First-principles data

DFT-r2SCAN gives monoclinic MoNb4Ti2Hf (001) [No. 12] a work function of 4.11 eV.